First-principles data

Ca5Ag4Zn (P4/mmm) by r2SCAN meta-GGA => distance between the nearest calcium and zinc atoms 3.17 Å, distance between the nearest calcium and silver atoms 3.19 Å
NaBiMoO4(SO4) (I-4) by r2SCAN meta-GGA => distance between the nearest sulfur and oxygen atoms 1.49 Å, distance between the nearest molybdenum and oxygen atoms 1.77 Å, distance between the nearest bismuth and oxygen atoms 2.39 Å, distance between the nearest sodium and oxygen atoms 2.45 Å
TiTa2Rh5 (Pbam) by r2SCAN meta-GGA => distance between the nearest titanium and rhodium atoms 2.55 Å, distance between the nearest tantalum and rhodium atoms 2.65 Å
TbNi4B (P6/mmm) by r2SCAN meta-GGA => distance between the nearest nickel and boron atoms 2.02 Å, Ni–Ni nearest-neighbor distance 2.46 Å, distance between the nearest terbium and boron atoms 2.85 Å, distance between the nearest terbium and nickel atoms 2.85 Å
CrSnSe3 (R-3) by r2SCAN meta-GGA => distance between the nearest chromium and selenium atoms 2.53 Å, distance between the nearest tin and selenium atoms 2.76 Å
KGe2Cl5 (I4/mcm) by r²SCAN+rVV10 => distance between the nearest germanium and chlorine atoms 2.33 Å, distance between the nearest potassium and chlorine atoms 3.32 Å
C25H32F6NO2PRu (P1) by r²SCAN+rVV10 => distance between the nearest hydrogen and oxygen atoms 0.97 Å, distance between the nearest nitrogen and hydrogen atoms 1.02 Å, distance between the nearest hydrogen and carbon atoms 1.08 Å, distance between the nearest carbon and oxygen atoms 1.23 Å, C–C nearest-neighbor distance 1.39 Å, distance between the nearest phosphorus and fluorine atoms 1.61 Å
CsPdTc2O8 (C2/m) by r2SCAN meta-GGA => distance between the nearest technetium and oxygen atoms 1.72 Å, distance between the nearest palladium and oxygen atoms 2.07 Å, distance between the nearest cesium and oxygen atoms 3.11 Å